Relaxed structures from a DFT study of a free-standing (201) film of 8 cation layers cut from antipolar orthorhombic (Pbca) Hf0.5Zr0.5O2; indexed on a 10.0 × 5.2 × 5.1 Å cell, Hf and Zr in alternate planes, with 3 H2O taken up on each face per 75 Å² cell

They can include metastable forms, forms that only their symmetry keeps from distorting, and reference structures, such as a clean host or a free molecule. Many lattices were held, and may come from another functional. Learned potentials proposed many of the starting structures, and made any amorphous part.

A film (12 H, 16 Hf, 70 O and 16 Zr atoms), relaxed in r2SCAN+rVV10:
114
Lattice="5.2385 0 0 0 14.248 0 0 0 32" pbc="T T F"
H 2.709 7.401 7.018
H 1.955 0.786 7.249
O 2.341 0.072 7.761
H 2.328 5.107 7.77
O 2.521 6.978 7.855
O 2.34 4.18 8.068
H 2.956 12.625 8.061
O 3.293 12.357 8.937
H 5.146 12.027 9.034
H 5.024 6.34 9.147
O 3.805 9.227 9.547
O 3.855 2.024 9.614
O 0.652 11.872 9.641
Hf 2.807 0.272 9.699
Hf 2.636 7.456 9.779
O 1.24 8.941 9.831
O 1.373 1.764 9.926
Zr 2.489 3.522 9.886
Zr 2.439 10.685 9.939
O 4.539 6.442 9.974
O 1.845 5.68 10.402
O 4.55 14.184 10.834
O 4.045 3.931 11.313
Zr 5.033 9.145 11.347
Zr 5.098 1.962 11.353
O 3.867 11.049 11.393
O 1.945 13.669 11.37
Hf 0.2 12.572 11.648
O 1.278 3.595 11.709
Hf 0.229 5.464 11.669
O 3.275 8.065 11.75
O 1.366 10.673 11.746
O 0.679 7.496 12.236
O 3.267 1.833 12.563
O 3.874 5.69 13.136
O 0.638 1.212 13.151
Hf 2.832 3.794 13.232
O 4.004 12.815 13.192
Hf 2.825 10.958 13.311
Zr 2.454 0.139 13.372
Zr 2.448 7.286 13.431
O 1.373 5.389 13.469
O 4.576 9.844 13.497
O 1.276 12.487 13.502
O 1.96 9.302 14.115
O 4.577 3.593 14.365
O 1.956 3.039 14.903
O 3.991 7.502 14.945
O 3.882 0.391 14.97
Zr 5.055 5.617 15.031
Hf 0.194 1.906 15.144
Zr 5.078 12.775 15.07
Hf 0.172 9.079 15.181
O 1.387 0.062 15.275
O 1.245 7.194 15.282
O 3.265 11.652 15.284
O 0.63 11.071 15.877
O 3.248 5.413 16.123
O 4.006 2.174 16.726
O 0.646 4.832 16.716
O 3.865 9.291 16.718
Hf 2.792 7.406 16.819
Hf 2.814 0.331 16.856
Zr 2.459 3.709 16.931
O 1.263 1.845 17.03
Zr 2.437 10.868 16.969
O 1.372 8.983 17.055
O 4.576 13.445 17.097
O 1.958 12.891 17.635
O 4.579 7.183 17.885
O 3.896 3.997 18.498
O 1.957 6.641 18.503
O 3.993 11.095 18.531
Zr 5.074 2.098 18.629
Zr 5.068 9.199 18.568
Hf 0.206 5.527 18.689
O 3.258 1.024 18.849
O 1.386 3.669 18.809
Hf 0.213 12.69 18.769
O 1.256 10.794 18.864
O 0.648 0.403 19.438
O 3.299 8.989 19.764
O 0.657 8.419 20.25
O 3.985 5.812 20.253
Hf 2.85 11.02 20.332
O 3.898 12.889 20.292
Hf 2.82 3.912 20.353
Zr 2.48 0.273 20.647
O 4.566 2.816 20.63
O 1.249 5.436 20.606
Zr 2.414 7.339 20.652
O 1.427 12.553 20.687
O 1.933 2.3 21.166
O 4.466 10.804 21.598
O 1.92 10.043 22.027
O 3.995 0.473 22.072
Zr 5.058 5.8 22.06
Zr 5.11 12.963 22.115
O 3.86 7.544 22.168
Hf 0.018 9.029 22.221
Hf 0.191 1.964 22.301
O 1.239 0.212 22.387
O 3.272 4.613 22.36
O 1.186 7.258 22.453
H 2.406 10.143 22.854
H 2.526 4.46 22.965
O 0.675 4.128 23.062
H 0.34 3.859 23.939
O 4.957 12.306 23.933
O 5.138 9.509 24.145
O 4.97 2.162 24.241
H 4.945 11.379 24.231
H 4.589 1.447 24.755
H 0.087 9.086 24.982

A film (12 H, 16 Hf, 70 O and 16 Zr atoms), relaxed in r2SCAN+rVV10:
114
Lattice="5.2385 0 0 0 14.248 0 0 0 32" pbc="T T F"
H 2.695 7.414 7.012
H 1.947 0.792 7.243
O 2.335 0.079 7.756
H 2.324 5.118 7.763
O 2.511 6.988 7.849
O 2.34 4.191 8.061
H 2.951 12.633 8.056
O 3.289 12.366 8.932
H 5.14 12.034 9.029
H 5.021 6.353 9.141
O 3.8 9.236 9.541
O 3.851 2.032 9.607
O 0.647 11.88 9.635
Hf 2.803 0.281 9.693
Hf 2.631 7.465 9.773
O 1.236 8.949 9.826
O 1.369 1.773 9.92
Zr 2.485 3.531 9.878
Zr 2.434 10.694 9.935
O 4.535 6.452 9.967
O 1.84 5.689 10.395
O 4.546 14.192 10.829
Zr 5.093 1.972 11.346
O 4.041 3.94 11.305
Zr 5.028 9.153 11.342
O 3.863 11.056 11.389
O 1.942 13.676 11.364
Hf 0.196 12.58 11.642
O 1.274 3.605 11.702
Hf 0.225 5.473 11.663
O 3.27 8.074 11.745
O 1.361 10.68 11.741
O 0.675 7.504 12.231
O 3.263 1.842 12.558
O 0.636 1.221 13.142
O 3.87 5.7 13.13
Hf 2.828 3.805 13.224
O 4.001 12.821 13.187
Hf 2.821 10.965 13.306
Zr 2.452 0.145 13.364
Zr 2.444 7.295 13.427
O 1.369 5.399 13.463
O 4.571 9.85 13.492
O 1.272 12.494 13.496
O 1.956 9.309 14.11
O 4.573 3.603 14.357
O 1.95 3.053 14.896
O 3.988 7.509 14.941
O 3.879 0.397 14.962
Zr 5.052 5.625 15.026
Hf 0.19 1.913 15.13
Zr 5.075 12.781 15.065
Hf 0.168 9.087 15.178
O 1.382 0.07 15.264
O 1.242 7.202 15.279
O 3.261 11.658 15.28
O 0.625 11.077 15.872
O 3.245 5.421 16.117
O 3.998 2.184 16.712
O 0.641 4.845 16.716
O 3.863 9.296 16.714
Hf 2.808 0.333 16.848
Hf 2.789 7.415 16.815
Zr 2.453 3.72 16.923
O 1.259 1.854 17.015
Zr 2.433 10.876 16.967
O 1.368 8.991 17.054
O 4.574 13.454 17.089
O 1.952 12.897 17.625
O 4.573 7.188 17.891
O 3.891 4.005 18.495
O 1.956 6.647 18.496
O 3.988 11.106 18.521
Zr 5.067 2.095 18.601
Zr 5.065 9.211 18.568
Hf 0.207 5.539 18.69
O 3.251 1.022 18.834
O 1.379 3.677 18.802
Hf 0.205 12.701 18.766
O 1.25 10.809 18.868
O 0.642 0.412 19.424
O 3.293 9.005 19.75
O 0.648 8.424 20.245
Hf 2.814 3.923 20.338
O 3.983 5.803 20.281
Hf 2.85 11.038 20.33
O 3.9 12.895 20.28
Zr 2.469 0.292 20.648
O 4.555 2.782 20.595
O 1.274 5.457 20.601
Zr 2.415 7.365 20.65
O 1.43 12.578 20.7
O 1.937 2.312 21.143
O 4.463 10.809 21.593
O 1.918 10.046 22.016
O 3.971 0.45 22.063
Zr 5.073 5.8 22.064
Zr 5.111 12.977 22.119
O 3.856 7.553 22.163
Hf 0.014 9.035 22.227
Hf 0.136 2.017 22.27
O 1.207 0.271 22.413
O 3.314 4.543 22.42
O 1.191 7.269 22.451
H 2.405 10.142 22.843
H 1.66 4.249 22.946
O 0.693 4.073 22.95
H 3.531 3.8 23.062
O 4.152 2.478 23.834
O 4.986 12.299 23.926
H 3.513 1.781 24.017
O 5.132 9.51 24.147
H 4.967 11.374 24.23
H 0.051 9.083 24.988

A film (12 H, 16 Hf, 70 O and 16 Zr atoms), relaxed in r2SCAN+rVV10:
114
Lattice="5.2385 0 0 0 14.248 0 0 0 31.7" pbc="T T F"
H 2.681 7.397 7
H 1.948 0.789 7.246
O 2.336 0.074 7.755
H 2.312 5.106 7.764
O 2.511 6.975 7.841
O 2.32 4.18 8.065
H 2.956 12.628 8.053
O 3.296 12.359 8.928
H 5.147 12.027 9.021
H 5.035 6.348 9.137
O 3.807 9.227 9.533
O 3.856 2.028 9.604
O 0.654 11.872 9.627
Hf 2.809 0.275 9.691
Hf 2.64 7.456 9.764
O 1.243 8.94 9.817
O 1.375 1.766 9.923
Zr 2.489 3.525 9.881
Zr 2.441 10.685 9.926
O 4.543 6.443 9.96
O 1.85 5.685 10.398
O 4.553 14.186 10.823
Zr 5.097 1.967 11.343
O 4.046 3.935 11.305
Zr 5.035 9.145 11.334
O 3.869 11.048 11.38
O 1.947 13.669 11.358
Hf 0.201 12.572 11.633
O 1.278 3.599 11.702
Hf 0.231 5.468 11.661
O 3.276 8.067 11.738
O 1.368 10.672 11.733
O 0.679 7.499 12.228
O 3.266 1.836 12.552
O 0.639 1.214 13.139
O 3.876 5.693 13.128
Hf 2.833 3.798 13.224
O 4.005 12.815 13.177
Hf 2.827 10.957 13.298
Zr 2.455 0.14 13.358
Zr 2.45 7.289 13.422
O 1.374 5.392 13.461
O 4.577 9.845 13.486
O 1.277 12.488 13.488
O 1.961 9.303 14.105
O 4.578 3.595 14.354
O 1.957 3.041 14.894
O 3.991 7.502 14.936
O 3.883 0.393 14.954
Zr 5.056 5.618 15.024
Hf 0.195 1.908 15.129
Zr 5.078 12.774 15.052
Hf 0.172 9.08 15.172
O 1.387 0.064 15.259
O 1.246 7.195 15.273
O 3.266 11.655 15.27
O 0.631 11.074 15.866
O 3.248 5.412 16.113
O 4.004 2.177 16.712
O 0.643 4.83 16.71
O 3.866 9.292 16.704
Hf 2.813 0.333 16.836
Hf 2.793 7.407 16.81
Zr 2.455 3.713 16.923
O 1.261 1.845 17.018
O 1.375 8.984 17.043
Zr 2.441 10.866 16.957
O 4.576 13.45 17.08
O 1.959 12.896 17.617
O 4.58 7.182 17.873
O 3.892 3.995 18.492
O 1.958 6.635 18.491
O 3.997 11.098 18.519
Zr 5.069 2.1 18.61
Zr 5.075 9.197 18.565
Hf 0.205 5.531 18.684
Hf 0.215 12.687 18.741
O 3.252 1.026 18.833
O 1.38 3.666 18.804
O 1.263 10.801 18.847
O 0.641 0.404 19.428
O 3.302 8.996 19.75
O 3.983 5.808 20.247
O 0.667 8.429 20.226
Hf 2.814 3.917 20.345
Hf 2.854 11.01 20.325
O 3.893 12.896 20.266
Zr 2.472 0.277 20.621
O 4.555 2.801 20.618
O 1.247 5.438 20.602
Zr 2.407 7.351 20.646
O 1.428 12.557 20.668
O 1.928 2.296 21.163
O 4.479 10.833 21.591
O 1.932 10.042 22.025
O 3.988 0.459 22.055
Zr 5.051 5.81 22.054
Zr 5.105 12.959 22.062
O 3.856 7.546 22.156
Hf 0.177 1.967 22.282
Hf 0.019 9.034 22.274
O 1.225 0.199 22.381
O 3.27 4.607 22.353
O 1.18 7.264 22.441
H 2.44 10.095 22.845
O 0.667 4.108 23.047
H 2.526 4.463 22.962
H 0.292 3.872 23.916
O 4.949 12.352 23.965
O 5.078 9.557 24.13
O 4.891 2.144 24.214
H 5.029 10.491 24.393
H 4.255 1.557 24.626
H 5.21 12.913 24.7
